Computed values

| compound | symmetry | case | functional | calculated VBM–CBM gap [eV] |
|---|---|---|---|---|
| Mn2FePtNi8 | Cm | (100) biaxial strain, ε = -1.6% | PBEsol+DMFT | 0.00 |